{"formula": "Mg3La3Pt2Pd", "sg": "P-62m", "case": "+0.5% biaxial strain in the (0001) plane", "xc": "r2SCAN meta-GGA", "density of states within about 0.2 eV of the Fermi level [states/eV per atom]": 0.721, "energy relative to the unstrained cell [meV/atom]": 0.320, "mean in-plane stress, positive in tension [GPa]": 0.369}
{"formula": "monoclinic Ag5Pd4", "sg": "C2/m, No. 12", "xc": "vdW-DF", "density of states within about 0.2 eV of the Fermi level [states/eV per atom]": 0.334}